DFT results

titanium disulfide (TiS2) [P-3m1], +1.5% equibiaxial strain in (0001); PBEsol; ⟨vF⟩: 3.114 10⁵ m/s
CsCl-type AgLi [Pm-3m]; PBE (remark: doubtful); ⟨vF⟩: 8.958 10⁵ m/s